Task: estimate the DFT-PBEsol result for Zr$_4$Co (space group #72).
Answer: bulk modulus B 104 GPa

Task: estimate the DFT-HSE06 result for the (001) face of nickel(II) metavanadate (NiV$_2$O$_6$) (space group #15) (10.6 Å film).
Answer: mean nearest-neighbor separation 1.690 Å, film thickness (nucleus to nucleus) 10.94 Å and shortest nearest-neighbor distance 1.557 Å

Task: estimate the DFT-r2SCAN result for GaAl$_5$P$_3$Sb$_3$ (space group #25).
Answer: length of lattice vector a 4.111 Å, cell length b 12.42 Å and lattice parameter c 5.766 Å

Task: estimate the DFT-r2SCAN result for molybdenum-site niobium in ScHfMo$_4$ (space group #216) (1 in 16).
Answer: N(E) within ~0.4 eV of E$_F$ 0.844 states/eV per atom

Q: What does optB88-vdW give for HfMoZr$_2$Se$_8$ (space group #12)?
A: The N(E) within ~0.4 eV of E$_F$ is 0.496 states/eV per atom.

Task: estimate the MACE-MPA-0 (machine-learned potential) result for Al-site Mg (Mg_Al) in indium gallium aluminum nitride InGaAl2N4 (space group I-42m, No. 121) (1 out of 8).
Answer: ΔE$_{sub}$ 2.05 eV

Task: estimate the PET-MAD-S 1.6 (machine-learned potential) result for the (001) face of TiVGe (space group #62) (16.0 Å film).
Answer: E$_{surf}$ 2.51 J/m²

Task: estimate the vdW-DF-cx result for Se substituting for S in Zr2AgS4 (space group Fd-3m) (1 in 32) (remark: doubtful: it includes the strain energy of another functional's geometry).
Answer: ΔE$_{sub}$ 0.64 eV

Q: What does DFT-HSE06 give for the (11$\bar{2}$0) face of PbCd$_2$STe$_2$ (space group #156) (4.7 Å film)?
A: The conduction band minimum below the vacuum level is 2.94 eV.

Task: estimate the N12 result for Pd2Au3In8 (space group Cmmm).
Answer: volume per atom 21.7 Å³ per atom

Q: What does r²SCAN+rVV10 give for the (001) face of strontium molybdate(VI) (SrMoO$_4$) (space group #14) (3.5 Å film)?
A: The ionization potential is 7.49 eV.

Task: estimate the DFT-r2SCAN result for a neutral zinc monovacancy (site 3 of 3) in Mg$_4$CdZn$_3$O$_8$ (space group #6) (32-atom cell, from the pure elements).
Answer: formation energy 6.33 eV

Task: estimate the DFT-PBEsol result for a neutral aluminum monovacancy (site 2 of 2) in Hf$_4$Ti$_2$Al$_3$C$_3$ (space group #15) (24-atom cell).
Answer: N(E) within ~0.4 eV of E$_F$ 0.483 states/eV per atom

Task: estimate the DFT-HSE06 result for the (001) surface of Y6Ru5Ag (space group Immm) (7.2 Å film).
Answer: N(E) within ~0.2 eV of E$_F$ 0.662 states/eV per atom

Task: estimate the DFT-r2SCAN result for HfZrIr$_2$Sb$_2$ (space group #111).
Answer: calculated bandgap energy 0.00 eV

Task: estimate the DFT-r2SCAN result for La$_2$Pt$_3$PdSn$_2$ (space group #156).
Answer: volume per atom 22.2 Å³ per atom